Computed values

compound & system & theory & remark & result \\
\hline
NH$_{3}$* → NH$_{2}$* + H* step on the (211) facet of Ir precovered with 1.6 hfac per nm² & 1.82 nm² cell, hfac: hexafluoroacetylacetonate & harmonic transition-state theory on rev-vdW-DF2 & this method missed its lab check on clean surfaces' barriers; any barrier to entering the layer is left out & log10(reaction probability per collision from the gas) at 300 °C, site blocking by the layer ignored 0.0 \\
AlH(CH$_{3}$)$_{2}$* → Al(CH$_{3}$)$_{2}$* + H* on Cl-precovered Al/Ir-terminated IrAl(110) (7.8 Cl/nm²) & A = 1.02 nm² & harmonic transition-state theory on optB88-vdW//rev-vdW-DF2 & the same calculation in rev-vdW-DF2 missed its lab check on clean surfaces' barriers; the saddle has no imaginary mode on a rigid slab; the layer rearranges into a higher form than its reference, and a lower one may exist; any barrier to entering the layer is left out; the saddle is mainly another motion than the bond's breaking & log10(reaction probability per collision from the gas) at 300 °C, site blocking by the layer ignored 0.0 \\
Si$_{3}$H$_{8}$* → SiH$_{3}$SiH$_{2}$SiH$_{2}$* + H* step on Co/Si-terminated CoSi(100) carrying 0.6 preadsorbed 1,4-diisopropyl-1,4-diazabutadiene (iPr-dad) ligands per nm² & 1.56 nm² cell, iPr-dad: 1,4-diisopropyl-1,4-diazabutadiene & harmonic transition-state theory on RPBE//rev-vdW-DF2 & - & log10(reaction probability per collision from the gas) at 300 °C, site blocking by the layer ignored 0.0 \\
reaction Ti(N(CH3)2)4* → Ti(CH3NCH2)(N(CH3)2)3* + H* on Si-terminated C54-TiSi2(111) precovered with 13.2 H per nm² & A = 1.82 nm² & harmonic transition-state theory on rev-vdW-DF2 & this method missed its lab check on clean surfaces' barriers; the layer has a lower arrangement that the search missed; the surface itself rearranges; counts from the reactant's rearranged layer; the search may have missed a lower arrangement of the layer; may include a further rebuilding of the surface; any barrier to entering the layer is left out; may be too fast, as any rise to the separated fragments isn't counted & log10(reaction probability per collision from the gas) at 300 °C, site blocking by the layer ignored -6.7 \\
SiH$_{2}$I$_{2}$* → SiH$_{2}$I* + I* step on Si-terminated CoSi$_{2}$(111) at an acetylacetonate (acac) precoverage of 3.4 nm⁻² & 1.49 nm² cell, acac: acetylacetonate & harmonic transition-state theory on RPBE//rev-vdW-DF2 & the layer has a lower arrangement that the search missed; the surface itself rearranges; counts from the reactant's rearranged layer; the top may be too high, as its layer is in a higher form than the reactant's; the barrier may be too low, as DFT didn't follow the whole path; a lower path may have been missed & log10(reaction probability per collision from the gas) at 300 °C, site blocking by the layer ignored -30.3 \\
reaction chd* → cyclo[CH2CHCHCHCHCH]* + H* on Ru(0001) precovered with 1.9 (MeCp) per nm² & 1.59 nm² cell, chd: 1,3-cyclohexadiene & harmonic transition-state theory on optB88-vdW//rev-vdW-DF2 & the same calculation in rev-vdW-DF2 missed its lab check on clean surfaces' barriers; any barrier to entering the layer is left out; may be too fast, as any rise to the separated fragments isn't counted & log10(reaction probability per collision from the gas) at 300 °C, site blocking by the layer ignored 0.0 \\
HCOOH(ads) → HCO(ads) + OH(ads) on Cp-precovered Rh(111) (1.9 (Cp) per nm²) & A = 1.57 nm² & harmonic transition-state theory on r2SCAN+rVV10//rev-vdW-DF2 & the same calculation in rev-vdW-DF2 missed its lab check on clean surfaces' barriers; any barrier to entering the layer is left out; the slab's lower magnetic state isn't used & log10(reaction probability per collision from the gas) at 300 °C, site blocking by the layer ignored 0.0 \\
*MoO$_{2}$F$_{2}$ → *MoO$_{2}$F + *F on Mo(110) predosed with silicon to 10.7 atoms nm⁻² & A = 1.12 nm² & harmonic transition-state theory on RPBE//rev-vdW-DF2 & no saddle, as the path falls straight to the products; may be too fast, as any rise to the separated fragments isn't counted & log10 of the fraction of gas-phase collisions with the surface that lead to reaction at 300 °C 0.0 \\
reaction Cu(P(CH3)3)(acac)* → Cu(P(CH3)3)* + acac* on Al-terminated θ-CuAl2(001) precovered with 5.5 CH3 per nm² & 1.83 nm² cell, acac: acetylacetonate & harmonic transition-state theory on rev-vdW-DF2 & this method missed its lab check on clean surfaces' barriers; the surface itself rearranges; the layer rearranges into a higher form than its reference, and a lower one may exist; only an estimate, as no saddle converged; may be too fast, as any rise to the separated fragments isn't counted & log10(reaction probability per collision from the gas) at 300 °C, site blocking by the layer ignored 0.0 \\
reaction TiCpCl3* → TiCpCl2* + Cl* on Al-terminated Al3Ti(110) precovered with 17.1 H per nm² & A = 1.4 nm² & harmonic transition-state theory on r2SCAN+rVV10//rev-vdW-DF2 & the same calculation in rev-vdW-DF2 missed its lab check on clean surfaces' barriers; the layer rearranges into a higher form than its reference, and a lower one may exist; the search may have missed a lower arrangement of the layer; any barrier to entering the layer is left out; may be too fast, as any rise to the separated fragments isn't counted & log10(reaction probability per collision from the gas) at 300 °C, site blocking by the layer ignored 0.0 \\
the reaction NbF5* → NbF4* + F* on Si-terminated NbSi2(10-12) precovered with 13.7 F per nm² & 1.53 nm² cell & harmonic transition-state theory on rev-vdW-DF2 & this method missed its lab check on clean surfaces' barriers; the surface itself rearranges; the layer rearranges into a higher form than its reference, and a lower one may exist; may include a further rebuilding of the surface; no saddle, and the path may rise further; may be too fast, as any rise to the separated fragments isn't counted & log10(reaction probability per collision from the gas) at 300 °C, site blocking by the layer ignored -27.1 \\
reaction Ni(dmap)2* → Ni(dmap)* + dmap* on Al/Ni-terminated NiAl(110) precovered with 1.2 dmap per nm² & 1.64 nm² cell, dmap: 1-dimethylamino-2-propoxide & harmonic transition-state theory on RPBE//rev-vdW-DF2 & the layer has a lower arrangement that the search missed; the search may have missed a lower arrangement of the layer; any barrier to entering the layer is left out; may be too fast, as any rise to the separated fragments isn't counted; DFT didn't follow the whole path & log10(reaction probability per collision from the gas) at 300 °C, site blocking by the layer ignored -13.8 \\
reaction Al(CH3)2Cl* → Al(CH3)Cl* + CH3* on Al-terminated RuAl(100) precovered with 3.1 (Cp) per nm² & A = 1.61 nm² & harmonic transition-state theory on RPBE//rev-vdW-DF2 & the saddle has no imaginary mode on a rigid slab; any barrier to entering the layer is left out; may be too fast, as any rise to the separated fragments isn't counted & log10(reaction probability per collision from the gas) at 300 °C, site blocking by the layer ignored -19.9 \\
reaction Sc(MeCp)3* → Sc(cyclo[C(CH2)CHCHCHCH])(MeCp)2* + H* on Al/Sc-terminated Al3Sc(111) precovered with 6.9 CH3 per nm² & A = 2.03 nm² & harmonic transition-state theory on RPBE//rev-vdW-DF2 & the surface itself rearranges; the layer rearranges into a higher form than its reference, and a lower one may exist; may be too fast, as any rise to the separated fragments isn't counted & log10(reaction probability per collision from the gas) at 300 °C, site blocking by the layer ignored -31.5 \\
reaction TiF4* → TiF3* + F* on Al-terminated γ-TiAl(110) precovered with 6.6 C2H5 per nm² & A = 1.37 nm² & harmonic transition-state theory on optB88-vdW//rev-vdW-DF2 & the same calculation in rev-vdW-DF2 missed its lab check on clean surfaces' barriers; the surface itself rearranges; the layer rearranges into a higher form than its reference, and a lower one may exist; may include a further rebuilding of the surface; any barrier to entering the layer is left out; may be too fast, as any rise to the separated fragments isn't counted & log10(reaction probability per collision from the gas) at 300 °C, site blocking by the layer ignored -5.0 \\
HCl* dissociation to Cl* + H* on Cl-precovered (8.6 nm⁻²) Al-terminated Al$_{3}$Ta(110) & A = 1.4 nm² & harmonic transition-state theory on optB88-vdW//rev-vdW-DF2 & the same calculation in rev-vdW-DF2 missed its lab check on clean surfaces' barriers; the layer has a lower arrangement that the search missed; the surface itself rearranges; may include a further rebuilding of the surface & log10(reaction probability per collision from the gas) at 300 °C, site blocking by the layer ignored -6.3 \\